1. PtNaF6 (R-3): r2SCAN states at the Fermi level per eV per atom of its element (Pt 5d) 1.18, states at the Fermi level per eV per atom of its element (F 2p) 0.24
2. Ti2BaAs2O (P4/mmm): r2SCAN states at the Fermi level per eV per atom of its element (Ba 5d) 0.061, states at the Fermi level per eV per atom of its element (Ti 3d) 0.51, states at the Fermi level per eV per atom of its element (As 4s) 0.012, states at the Fermi level per eV per atom of its element (As 4p) 0.12, states at the Fermi level per eV per atom of its element (O 2p) 0.017
3. GaPt5Sc2 (Pbam): r2SCAN states at the Fermi level per eV per atom of its element (Sc 3d) 0.36, states at the Fermi level per eV per atom of its element (Pt 5d) 0.33, states at the Fermi level per eV per atom of its element (Ga 4s) 0.12, states at the Fermi level per eV per atom of its element (Ga 4p) 0.30
4. ZnPt6Mo (P4/mmm): r2SCAN states at the Fermi level per eV per atom of its element (Mo 4d) 0.88, states at the Fermi level per eV per atom of its element (Pt 5d) 0.51, states at the Fermi level per eV per atom of its element (Zn 3d) 0.003
5. In2AgCu (Amm2): r2SCAN states at the Fermi level per eV per atom of its element (Cu 3d) 0.076, states at the Fermi level per eV per atom of its element (Ag 4d) 0.046, states at the Fermi level per eV per atom of its element (In 5s) 0.11, states at the Fermi level per eV per atom of its element (In 5p) 0.34
6. Ca3Rh4Sn13 (Pm-3n): r2SCAN states at the Fermi level per eV per atom of its element (Ca 3d) 0.28, states at the Fermi level per eV per atom of its element (Rh 4d) 0.31, states at the Fermi level per eV per atom of its element (Sn 5s) 0.082, states at the Fermi level per eV per atom of its element (Sn 5p) 0.45
7. ScAl3 (P63/mmc): r2SCAN states at the Fermi level per eV per atom of its element (Sc 3d) 0.39, states at the Fermi level per eV per atom of its element (Al 3p) 0.13
8. InCu2La3 (P4/mmm): r2SCAN states at the Fermi level per eV per atom of its element (La 5d) 1.06, states at the Fermi level per eV per atom of its element (La 4f) 0.11, states at the Fermi level per eV per atom of its element (Cu 3d) 0.12, states at the Fermi level per eV per atom of its element (In 5s) 0.048, states at the Fermi level per eV per atom of its element (In 5p) 0.36